Calculated properties

Compound	System	Theory	Remark	Result
Ir(CH2CHCH2)(CO)3/Si2H6 thermal ALD process for IrSi on Si-terminated IrSi(011) (b < a < c)	doses: 10 Pa for 2 s then 100 Pa for 10 s, with 5 s purges	a mean-field microkinetic model on optB88-vdW//rev-vdW-DF2 (worse than guessing on published processes)	this model missed its lab check; growth from the precursor alone may be false; the model has no sink for the precursor's carbon, so any that stays limits growth; unlimited, CVD-like growth from an endless supply of gas, off the film's composition, with solid C favoured; the amount may depend on the film's assumed reach	net Ir growth per cycle (300 °C) 20 atoms/nm²; net Si growth per cycle (300 °C) 34 atoms/nm²
reaction TiI4* + SiI3* → TiI3* + SiI4* on Si-terminated TiSi(210) (axes b < c < a)	-	r²SCAN+rVV10//rev-vdW-DF2	this method puts whole depositions too far uphill; an adsorbate has partly split	reaction energy (each species adsorbed separately) 0.04 eV